Within DFT-PBEsol, a Sb atom occupying a Ge lattice site (Sb_Ge) (site 1 of 5) in VMo3Ge5Si3 (Pm) (1 in 10) is found to have a density of electronic states g(E) within roughly 0.4 eV on either side of the Fermi level of 0.209 states/eV per atom.